G0W0 from r2SCAN, with spin-orbit coupling where it matters, averaged at 300 K, over all directions run on Sr3Sc4O9 (space group R3) finished: G₀W₀ mean hole effective mass mh* = 5.96 m₀
G0W0 from r2SCAN, with spin-orbit coupling where it matters, averaged at 300 K, over all directions run on CaSrGe (space group Pnma) finished: G₀W₀ mean hole effective mass mh* = 0.513 m₀
G0W0 from r2SCAN, with spin-orbit coupling where it matters, averaged at 300 K, over all directions run on Ca2Ge (space group Pnma), start: r²SCAN, carriers: holes finished: G₀W₀ mean hole effective mass mh* = 0.42 m₀
G0W0 from r2SCAN, with spin-orbit coupling where it matters, averaged at 300 K, over all directions run on CaSbO2Cl (space group P21/m) finished: G₀W₀ mean hole effective mass mh* = 1.434 m₀
G0W0 from r2SCAN, with spin-orbit coupling where it matters, averaged at 300 K, over all directions run on cation-ordered wurtzite WZn3N4 finished: G₀W₀ mean hole effective mass mh* = 1.40 m₀